Crystal & Symmetry & Case & Theory & Remark & Result \\
\hline
In₂GaAl₃N₆ & Cm, monoclinic & -1.2% uniaxial strain along [100] & DFT (PBEsol) & - & longest distance from N to its first shell of neighbours 2.164 Å; mean transverse strain 0.332 % \\
Ti₃N₂O₃ & Cm, monoclinic & -0.5% biaxial strain in the (010) plane & r2SCAN meta-GGA & - & longest distance from N to its first shell of neighbours 2.106 Å; strain normal to the (010) plane 0.398 % \\
SnMgGe2N4 & Cm & -2.4% biaxial strain in the (001) plane & DFT (PBEsol) & - & longest distance from N to its first shell of neighbours 2.047 Å; strain normal to the (001) plane 1.623 % \\
Cr₂ZrTiN₄ & Pmm2, orthorhombic & - & DFT (PBEsol) & - & longest distance from N to its first shell of neighbours 2.208 Å \\
Hf₃Zr₄N₇ & C2/m, monoclinic & +1% biaxial strain in the (100) plane & DFT (PBE) & - & longest distance from N to its first shell of neighbours 2.336 Å; strain normal to the (100) plane -0.802 % \\
Hf₂VCN₂ & Immm, orthorhombic & +2.4% biaxial strain in the (001) plane & DFT (PBE) & doubtful & longest distance from N to its first shell of neighbours 2.271 Å; strain normal to the (001) plane -1.528 % \\
YSc₂N₃ & C2/m, monoclinic & +3% biaxial strain in the (100) plane & r2SCAN meta-GGA & - & longest distance from N to its first shell of neighbours 2.450 Å; strain normal to the (100) plane -1.343 % \\
InGaAl2N4 & Pm & +2.25% biaxial strain in the (010) plane & DFT (PBEsol) & - & longest distance from N to its first shell of neighbours 2.184 Å; strain normal to the (010) plane -1.376 % \\
Ga₆N₅P & Cm, monoclinic & +4.5% biaxial strain in the (001) plane & DFT (PBEsol) & - & longest distance from N to its first shell of neighbours 2.090 Å; strain normal to the (001) plane -3.328 % \\
HfZr₂Ti₂N₅ & C2/m, monoclinic & +2% biaxial strain in the (001) plane & DFT (PBE) & - & longest distance from N to its first shell of neighbours 2.311 Å; strain normal to the (001) plane -1.222 % \\
ordered Hf₀.₅Ti₀.₅N & Pmmn, orthorhombic & - & DFT (PBE) & - & longest distance from N to its first shell of neighbours 2.238 Å \\
Ge3Si3N8 & Cc & +2% biaxial strain in the (001) plane & DFT (PBEsol) & - & longest distance from N to its first shell of neighbours 1.889 Å; strain normal to the (001) plane -1.155 % \\
Ga2AlN3 & Immm & -1% uniaxial strain along [001] & r2SCAN meta-GGA & - & longest distance from N to its first shell of neighbours 2.107 Å; mean transverse strain 0.206 % \\
Ga₂AlBN₄ & Pm, monoclinic & -2% biaxial strain in the (001) plane & DFT (PBEsol) & - & longest distance from N to its first shell of neighbours 1.919 Å; strain normal to the (001) plane 1.048 % \\
MgScGaSnN₄ & Pm, monoclinic & +3.6% biaxial strain in the (100) plane & DFT (PBEsol) & - & longest distance from N to its first shell of neighbours 2.170 Å; strain normal to the (100) plane -4.314 % \\
β-NaFeO2-type MgSiN₂ & - & -2% uniaxial strain along [100] & DFT (PBE) & - & longest distance from N to its first shell of neighbours 1.762 Å; mean transverse strain 0.520 % \\
Al₃PN₂ & Cmc2₁, orthorhombic & -3% uniaxial strain along [001] & DFT (PBE) & - & longest distance from N to its first shell of neighbours 1.957 Å; mean transverse strain 0.689 % \\
ordered Ge₀.₅Si₂.₅N₄ & Pm, monoclinic & +1.5% biaxial strain in the (001) plane & DFT (PBEsol) & - & longest distance from N to its first shell of neighbours 1.844 Å; strain normal to the (001) plane -1.129 % \\
B4N3P & Pmm2 & +3.6% uniaxial strain along [010] & DFT (PBEsol) & - & longest distance from N to its first shell of neighbours 1.700 Å; mean transverse strain -0.610 % \\
ordered In₀.₇₅Al₀.₂₅N & Pm, monoclinic & -0.75% biaxial strain in the (100) plane & r2SCAN meta-GGA & - & longest distance from N to its first shell of neighbours 2.213 Å; strain normal to the (100) plane 0.516 % \\
InAl₂N₃ & Cmc2₁, orthorhombic & -1% biaxial strain in the (001) plane & r2SCAN meta-GGA & - & longest distance from N to its first shell of neighbours 1.898 Å; strain normal to the (001) plane 0.595 % \\
Nb₇MoN₈ & Pmm2, orthorhombic & +1.6% biaxial strain in the (010) plane & r2SCAN meta-GGA & - & longest distance from N to its first shell of neighbours 2.243 Å; strain normal to the (010) plane -0.840 % \\
ZrTaNbN3 & Imm2 & +2.4% biaxial strain in the (001) plane & r2SCAN meta-GGA & - & longest distance from N to its first shell of neighbours 2.310 Å; strain normal to the (001) plane -2.719 % \\
TaNO & C2/m, monoclinic & -0.8% uniaxial strain along [001] & DFT (PBEsol) & - & longest distance from N to its first shell of neighbours 2.187 Å; mean transverse strain 0.259 % \\
HfGe₄SiN₈ & C2/m, monoclinic & -0.75% uniaxial strain along [001] & DFT (PBEsol) & - & longest distance from N to its first shell of neighbours 2.110 Å; mean transverse strain 0.166 % \\
HfZrN & Cmmm, orthorhombic & -0.8% biaxial strain in the (100) plane & DFT (PBEsol) & - & longest distance from N to its first shell of neighbours 2.234 Å; strain normal to the (100) plane 0.451 % \\
Sc5AlN6 & C2/m & -1% uniaxial strain along [100] & DFT (PBE) & - & longest distance from N to its first shell of neighbours 2.268 Å; mean transverse strain 0.186 % \\
ordered W₀.₅Mo₀.₅N & Cc, monoclinic & -1% biaxial strain in the (001) plane & r2SCAN meta-GGA & - & longest distance from N to its first shell of neighbours 2.246 Å; strain normal to the (001) plane 0.702 % \\
InGa₂N₃ & Cm, monoclinic & +2% biaxial strain in the (100) plane & DFT (PBE) & - & longest distance from N to its first shell of neighbours 2.231 Å; strain normal to the (100) plane -1.547 % \\
ordered Hf₀.₅Ti₁.₅N & Amm2, orthorhombic & -0.5% biaxial strain in the (010) plane & DFT (PBEsol) & - & longest distance from N to its first shell of neighbours 2.183 Å; strain normal to the (010) plane 0.266 % \\
NbMo₃N₄ & P2/m, monoclinic & -0.5% uniaxial strain along [001] & r2SCAN meta-GGA & - & longest distance from N to its first shell of neighbours 2.198 Å; mean transverse strain 0.135 % \\
TaNb₂N₃ & Amm2, orthorhombic & -1.5% uniaxial strain along [100] & DFT (PBEsol) & - & longest distance from N to its first shell of neighbours 2.222 Å; mean transverse strain 0.278 % \\